PET-OMat-S (machine-learned potential) predicts that the (11-20) NiAs-type PtBi surface (P63/mmc, no. 194) (8.7 Å film) has an E_surf of 0.49 J/m2.

DFT-PBE gives the (101) tetragonal NiIn2 surface (I4/mcm, no. 140) (6.3 Å film) an E_surf of 0.69 J/m2.

MACE-MPA-0 (machine-learned potential) gives the (110) orthorhombic CoNi3B2 surface (Fmm2, no. 42) (3.6 Å film) an E_surf of 2.33 J/m2.

SevenNet-l3i5 (machine-learned potential) predicts that the (010) orthorhombic HfNbC2 surface (Pmmn, no. 59) (9.1 Å film) has an E_surf of 1.83 J/m2.

DFT-PBE gives the (10-10) trigonal TiMoN2 surface (P-3m1, no. 164) (7.4 Å film) an E_surf of 1.96 J/m2.

DFT-PBEsol gives the (001) orthorhombic CoWP surface (Pnma, no. 62) (6.7 Å film) an E_surf of 2.85 J/m2.

PET-OMAD-S (machine-learned potential) gives the (010) orthorhombic RuAl2N3 surface (Pmmn, no. 59) (8.3 Å film) an E_surf of 1.19 J/m2.

PET-OMAD-S+D3(BJ) (machine-learned potential) predicts that the (11-20) trigonal GaAl2As3 surface (P3m1, no. 156) (8.0 Å film) has an E_surf of 1.01 J/m2.

DFT-PBEsol predicts that the (11-20) surface of TaVN2 (P-6m2) (8.6 Å film) (remark: doubtful: it includes the strain energy of another functional's geometry) has an E_surf of 3.43 J/m2.

DFT-r2SCAN predicts that the (110) cubic AuPdZn2 surface (Fm-3m, no. 225) (8.8 Å film) has an E_surf of 1.09 J/m2.

As measured, SiO2 (phase not stated) has a mean surface energy of 0.287 J/m² (surface free energy in vacuo). DFT-PBE gives the (110) face of orthorhombic tridymite (SiO2) (C2221, no. 20) (13.1 Å film) an E_surf of 1.72 J/m2.

BLYP+D3(BJ) predicts that the (11-20) face of cadmoselite (CdSe) (4.3 Å film) has an E_surf of 0.51 J/m2.